formula & symmetry & functional & remark & result \\
\hline
Mg1 Ni3 & P$\bar{4}$m2, no. 115 & SCAN+rVV10 & - & electronic DOS in a window of about ±0.4 eV centered on the Fermi energy 1.090 states/eV per atom \\
In4 Rh1 & P4/mmm, no. 123 & r2SCAN+rVV10 & doubtful: it includes the strain energy of another functional's geometry & formation energy -0.23 eV/atom \\